Calculated properties

According to r²SCAN, RhO(OH) in Pmn21 (at 600 K) has a frequency below which heat is carried (50%) of 134 cm-1 and a frequency below which heat is carried (90%) of 222 cm-1.
According to r²SCAN, BaGaPO in P3m1 (evaluated at temperature T = 300 K) has a frequency below which heat is carried (50%) of 49 cm-1 and a frequency below which heat is carried (90%) of 146 cm-1.
At the r²SCAN level, YN in P63/mmc (at 600 K) shows a frequency below which heat is carried (50%) of 93 cm-1 and a frequency below which heat is carried (90%) of 194 cm-1.
At the r²SCAN level, Nd2MgSnO6 in P2_1/c (evaluated at temperature T = 600 K) shows a frequency below which heat is carried (50%) of 53 cm-1 and a frequency below which heat is carried (90%) of 177 cm-1.
At the r²SCAN level, CuZn2(PO4)2 in P-1 (evaluated at temperature T = 600 K) shows a frequency below which heat is carried (50%) of 61 cm-1 and a frequency below which heat is carried (90%) of 181 cm-1.
According to r²SCAN, aluminium (Al) (evaluated at temperature T = 600 K) has a frequency below which heat is carried (50%) of 195 cm-1 and a frequency below which heat is carried (90%) of 267 cm-1.
At the r²SCAN level, GdRuO4 in C2/c (at 600 K) shows a frequency below which heat is carried (50%) of 65 cm-1 and a frequency below which heat is carried (90%) of 358 cm-1.
According to r²SCAN, ZnP2S6 in C2/c (evaluated at temperature T = 300 K) has a frequency below which heat is carried (50%) of 39 cm-1 and a frequency below which heat is carried (90%) of 121 cm-1.
At the r²SCAN level, sibirskite (CaBO2(OH)) (evaluated at temperature T = 600 K) shows a frequency below which heat is carried (50%) of 75 cm-1 and a frequency below which heat is carried (90%) of 223 cm-1.
According to r2SCAN+rVV10, Ba4In2Se2S5 in P4/mbm (at 600 K) has a frequency below which heat is carried (50%) of 34 cm-1 and a frequency below which heat is carried (90%) of 91 cm-1.
According to r²SCAN, Cu2B2Se3S in C2 (evaluated at temperature T = 300 K) has a frequency below which heat is carried (50%) of 44 cm-1 and a frequency below which heat is carried (90%) of 86 cm-1.
At the r²SCAN level, zirconium nitride fluoride (ZrNF) in P2_1/c (evaluated at temperature T = 300 K) shows a frequency below which heat is carried (50%) of 102 cm-1 and a frequency below which heat is carried (90%) of 515 cm-1.